Calculated properties

Crystal & Symmetry & System & Functional & Remark & Result \\
\hline
monoclinic ZrO2 & P21/c & Ga on Zr's site next to N on O's site, charge -1, spin 1/2, on the O site with 3 Zr at a mean 2.09 Å, about C1 symmetry, nucleus: O with 3 Zr at 2.05 to 2.17 Å, 2.8 Å from the atom with the most spin & r2SCAN on HSE06 geometries & this charge is never the stable one; in a test radical the isotropic part was over 25% off the all-electron value & isotropic ¹⁷O hyperfine coupling a -13.8 MHz; axial ¹⁷O hyperfine coupling b (A∥ = a + 2b) -6.23 MHz \\
monoclinic HfO2 & - & substitutional Bi impurity at the Hf site (Bi_Hf), charge 0, spin 1/2, about C1 symmetry, nucleus: O with 2 Hf at 2.06 to 2.07 Å and 1 Bi at 2.19 Å, 2.19 Å from the atom with the most spin & r2SCAN on HSE06 geometries & this charge is never the stable one; in a test radical the isotropic part was over 25% off the all-electron value & isotropic ¹⁷O hyperfine coupling a -18.7 MHz; axial ¹⁷O hyperfine coupling b (A∥ = a + 2b) -13.2 MHz \\
monoclinic Ga2O3 & - & Zn–vacancy complex (Zn_Ga–V_O), charge 0, spin 1/2, on the O site with 3 Ga at a mean 1.91 Å and the Ga site with 6 O at a mean 2.00 Å, about C1 symmetry, nucleus: O with 3 Ga at 1.85 to 1.91 Å, 3.47 Å from the atom with the most spin & r2SCAN on HSE06 geometries & this charge is never the stable one; in a test radical the isotropic part was over 25% off the all-electron value & isotropic ¹⁷O hyperfine coupling a -17.0 MHz; axial ¹⁷O hyperfine coupling b (A∥ = a + 2b) -2.11 MHz \\
sapphire (Al2O3) & - & Ge–Hf complex (Ge_Al–Hf_Al), charge -1, spin 1/2, about C3 symmetry, nucleus: O with 4 Al at 1.81 to 2.02 Å, 4.2 Å from the atom with the most spin, mean of 3 alike & r2SCAN on HSE06 geometries & in a test radical the isotropic part was over 25% off the all-electron value & isotropic ¹⁷O hyperfine coupling a -3.89 MHz; axial ¹⁷O hyperfine coupling b (A∥ = a + 2b) -0.46 MHz \\
ordered Hf0.5Zr0.5O2 & Pc & La–N complex (La_Zr–N_O), polar orthorhombic phase, Hf and Zr in alternate (001) planes, charge +1, spin 1/2, on the O site with 2 Hf and 2 Zr at a mean 2.19 Å, about C1 symmetry, nucleus: O with 2 Zr at 2.12 to 2.27 Å and 2 Hf at 2.13 to 2.36 Å, 2.67 Å from the atom with the most spin & HSE06 & - & isotropic ¹⁷O hyperfine coupling a -2.74 MHz; axial ¹⁷O hyperfine coupling b (A∥ = a + 2b) -2.58 MHz; quadrupole coupling eQVzz/h of ¹⁷O -1.17 MHz; field-gradient asymmetry η 0.79; net spin on the atom (in its Voronoi cell) 0.014 electrons; net p spin on the atom (in its PAW sphere) 0.011 electrons \\